r2SCAN+rVV10 gives the reaction P-O + NH3 → P-NH2 + H-O of one molecule with one P-O bond in amorphous phosphosilicate with a 1:8 phosphorus-to-silicon atom ratio (represented by Si32P4O74) (for cleavage of one 1.58 Å bond selected for a low transition-state energy, where the attacked P has 4 O neighbors and the departing O has 2 P neighbors, with an P–O–P angle of 132°) (remark: the glass is a bond-switching model; other bonds change too) a zero-point vibrational energy correction for the pre-reactive complex with respect to the separated molecule and glass of 0.18 eV. r2SCAN+rVV10 gives the reaction Si-O + HF → Si-F + H-O of one molecule with one Si-O bond in FSG (SiOF) with 7 at.% F (modeled as Si36F8O68) (for cleavage of one 1.63 Å bond selected for a low transition-state energy, where the attacked Si has 4 O neighbors and the departing O has 2 Si neighbors, with an Si–O–Si angle of 132°) (remark: the glass is a bond-switching model) a zero-point vibrational energy correction for the pre-reactive complex with respect to the separated molecule and glass of 0.06 eV and a zero-point energy correction to the reaction energy (relative to the free gas and the empty glass) of 0.11 eV. r2SCAN+rVV10 predicts that the reaction Ca-O + H2O → Ca-OH + H-O of one molecule with one Ca-O bond in vitreous CaMgSi2O6 (at one 2.36 Å bond picked as typical, with the attacked Ca bonded to 6 O, and the leaving O to 1 Si, 1 Mg and 1 Ca at angles of 104° and 129° to the bond) (remark: a learned potential made the glass; other bonds change too) has a zero-point vibrational energy correction for the pre-reactive complex with respect to the separated molecule and glass of 0.11 eV. r2SCAN+rVV10 predicts that the reaction Si-C + H2O → Si-OH + H-C of one molecule with one Si-C bond in hydrogenated amorphous silicon carbonitride (SiCN:H) with 21% H (modelled as Si46N32C26H28) (at one 1.92 Å bond picked for a low transition state, with the attacked Si bonded to 2 N and 2 C, and the leaving C to 1 H and 3 Si at angles of 84°, 111° and 113° to the bond) (remark: the glass is a bond-switching model; this glass's gap and easiest reactions may be those of defects; counted from a lower form of the glass) has a zero-point vibrational energy correction for the pre-reactive complex with respect to the separated molecule and glass of 0.10 eV and a zero-point energy correction to the reaction energy (relative to the free gas and the empty glass) of 0.15 eV. r2SCAN+rVV10 predicts that the reaction Si-O + HBr → Si-Br + H-O of one molecule with one Si-O bond in porous OSG low-k dielectric (SiCOH) with Si:CH3 = 3:2 (represented by Si27C18O45H54) (single site chosen for a low-energy transition state: bond length 1.64 Å, Si under attack with 3 O and 1 C neighbors, departing O with 2 Si neighbors and a bond angle of 133°) (remark: the glass is a bond-switching model) has a zero-point vibrational energy correction for the pre-reactive complex with respect to the separated molecule and glass of 0.05 eV and a zero-point energy correction to the reaction energy (relative to the free gas and the empty glass) of 0.12 eV. r2SCAN+rVV10 gives the reaction Si-O + HCl → Si-Cl + H-O of one molecule with one Si-O bond in amorphous organosilicate dielectric (SiCOH) containing one -CH3 group per silicon atom (simulated as Si22C22O33H66) (at one 1.64 Å bond picked for a low transition state, with the attacked Si bonded to O at 1.61, O at 1.64, O at 1.64 and C at 1.84 Å, and the leaving O to 2 Si at an angle of 127° to the bond) (remark: the glass is a bond-switching model) a zero-point vibrational energy correction for the pre-reactive complex with respect to the separated molecule and glass of 0.05 eV and a zero-point energy correction to the reaction energy (relative to the free gas and the empty glass) of 0.12 eV. r2SCAN+rVV10 gives the reaction Si-O + H2O → Si-OH + H-O of one molecule with one Si-O bond in vitreous La2Si2O7 (attack at Si with 4 O nearest neighbors, breaking a typical 1.59 Å bond to O, which has 1 Si and 2 La neighbors and bond angles of 95° and 119° with that bond) (remark: a learned potential made the glass; other bonds change too) a zero-point vibrational energy correction for the pre-reactive complex with respect to the separated molecule and glass of 0.13 eV. r2SCAN+rVV10 predicts that the reaction Si-O + HF → Si-F + H-O of one molecule with one Si-O bond in Si30C10O55H30 supercell representing OSG (SiCOH) with 1 terminal methyl per 3 Si (for cleavage of one 1.63 Å bond selected for a low transition-state energy, where the attacked Si has 4 O neighbors and the departing O has 2 Si neighbors, with an Si–O–Si angle of 127°) (remark: the glass is a bond-switching model) has a zero-point vibrational energy correction for the pre-reactive complex with respect to the separated molecule and glass of 0.07 eV, a ΔE_ZPE at the TS (vs. free gas + empty glass) of -0.01 eV and a zero-point energy correction to the reaction energy (relative to the free gas and the empty glass) of 0.09 eV.